First-principles data

Within HSE06, an O vacancy with added F near the interface of amorphous Al2O3 on β-Ga2O3(-201) (1.1 Å into the amorphous Al2O3 from interface 1) (remark: one site in one model; a lower structure may be missing; not checked against measurements) is found to have a binding energy (positive if bound) relative to interstitial F 5.2 Å into the amorphous Al2O3 (Fermi level at the VBM of β-Ga2O3) of 3.77 eV.